Computed values

crystal & symmetry & system & method & computed energy gap [eV] \\
\hline
α-cristobalite-like CO2 & P41212 & - & HSE06@PBE & 9.02 \\
ordered Sc$_{0.5}$Al$_{0.5}$N(11$\bar{2}$0) & R$\bar{3}$m & 4.5 Å thick film & WC & 0.15 \\